tetragonal Cs2Ga3 [I4/mmm] by r2SCAN shifted to the HSE06 gap -> n∞ 3.98, high-frequency dielectric constant 15.8, refractive index n (λ = 589 nm) 4.62, optical anisotropy Δn in the long-wavelength limit 0.462, optical anisotropy Δn (589 nm) 0.340, direct-transition absorption onset at α = 1 × 10⁴ cm⁻¹ 0.99 eV